DFT results

[MACE-MPA-0 (machine-learned potential)] In2Se (P-3m1): elastic constant C44 = 21.84 GPa, Poisson's ratio (Hill) = 0.243, polycrystalline longitudinal sound velocity = 2.559 km/s, transverse elastic wave velocity in the polycrystal = 1.492 km/s, Debye temperature from elastic constants = 161.1 K
[GFN1-xTB (tight binding)] tetragonal ordered Sn0.2Si0.8 (I41/amd): elastic constant C44 = 40.63 GPa, Poisson's ratio (Hill) = 0.310, empirical-model Hv = 5.311 GPa, polycrystalline longitudinal sound velocity = 6.275 km/s, transverse elastic wave velocity in the polycrystal = 3.295 km/s, Debye temperature from elastic constants = 382.0 K
[r2SCAN] cubic Rh2AuGe (Fm-3m), on the lattice of Rh2CuGe: elastic constant C44 = 36.55 GPa, Poisson's ratio (Hill) = 0.452, polycrystalline longitudinal sound velocity = 5.354 km/s, transverse elastic wave velocity in the polycrystal = 1.578 km/s, Debye temperature from elastic constants = 227.4 K
[MACE-MPA-0 (machine-learned potential)] tetragonal Ce2CuRh5B2 (I4/mmm): elastic constant C44 = 29.30 GPa, Poisson's ratio (Hill) = 0.374, polycrystalline longitudinal sound velocity = 4.945 km/s, transverse elastic wave velocity in the polycrystal = 2.221 km/s, Debye temperature from elastic constants = 302.4 K
[EAM (force field)] CoNiCu2 (P-6m2): elastic constant C44 = 48.06 GPa, Poisson's ratio (Hill) = 0.295, polycrystalline longitudinal sound velocity = 4.964 km/s, transverse elastic wave velocity in the polycrystal = 2.676 km/s, Debye temperature from elastic constants = 394.0 K
[SevenNet-0 (machine-learned potential)] Hf2Sn (P63/mmc): elastic constant C44 = 15.00 GPa, Poisson's ratio (Hill) = 0.426, polycrystalline longitudinal sound velocity = 3.342 km/s, transverse elastic wave velocity in the polycrystal = 1.199 km/s, Debye temperature from elastic constants = 145.0 K
[MACE-MPA-0 (machine-learned potential)] rhombohedral TaNb2W4Mo (R-3m): elastic constant C44 = 132.1 GPa, Poisson's ratio (Hill) = 0.342, polycrystalline longitudinal sound velocity = 5.442 km/s, transverse elastic wave velocity in the polycrystal = 2.664 km/s, Debye temperature from elastic constants = 348.1 K
[PET-OMat-S (machine-learned potential)] TiNi4Si5 (P4/mmm): elastic constant C44 = 16.09 GPa, Poisson's ratio (Hill) = 0.427, polycrystalline longitudinal sound velocity = 5.719 km/s, transverse elastic wave velocity in the polycrystal = 2.036 km/s, Debye temperature from elastic constants = 301.8 K
[PET-OMat-S (machine-learned potential)] tetragonal Ti4CoHg3 (P4/mmm) (remark: doubtful: it relaxed to a cell whose proportions differ from the given one's by over 8%): elastic constant C44 = 12.23 GPa, Poisson's ratio (Hill) = 0.412, polycrystalline longitudinal sound velocity = 3.671 km/s, transverse elastic wave velocity in the polycrystal = 1.417 km/s, Debye temperature from elastic constants = 184.5 K
[MACE-MPA-0 (machine-learned potential)] tetragonal Hf4CrN4 (I4/m): elastic constant C44 = 101.4 GPa, Poisson's ratio (Hill) = 0.346
[HSE06] trigonal La2Pd6In (P-3m1): elastic constant C44 = 22.48 GPa, Poisson's ratio (Hill) = 0.352, polycrystalline longitudinal sound velocity = 3.872 km/s, transverse elastic wave velocity in the polycrystal = 1.848 km/s, Debye temperature from elastic constants = 227.3 K
[PBEsol] cubic Fr2PdF6 (Fm-3m): elastic constant C44 = 6.76 GPa, Poisson's ratio (Hill) = 0.330, polycrystalline longitudinal sound velocity = 2.118 km/s, transverse elastic wave velocity in the polycrystal = 1.068 km/s, Debye temperature from elastic constants = 129.1 K
[PET-MAD-S 1.6 (machine-learned potential)] trigonal Zr6N6TeS2 (P-31m): elastic constant C44 = 84.61 GPa, Poisson's ratio (Hill) = 0.285, polycrystalline longitudinal sound velocity = 6.406 km/s, transverse elastic wave velocity in the polycrystal = 3.513 km/s, Debye temperature from elastic constants = 468.9 K
[PBEsol] cubic Co2MgSi (Fm-3m): elastic constant C44 = 112.0 GPa, Poisson's ratio (Hill) = 0.276, polycrystalline longitudinal sound velocity = 7.045 km/s, transverse elastic wave velocity in the polycrystal = 3.921 km/s, Debye temperature from elastic constants = 580.8 K
[EAM (force field)] hexagonal Pd5Cu (P-62m): elastic constant C44 = 36.31 GPa, Poisson's ratio (Hill) = 0.378, polycrystalline longitudinal sound velocity = 4.661 km/s, transverse elastic wave velocity in the polycrystal = 2.065 km/s, Debye temperature from elastic constants = 285.0 K
[PET-OMAD-S (machine-learned potential)] HfHgS2 (R-3m): elastic constant C44 = 4.63 GPa, Poisson's ratio (Hill) = 0.237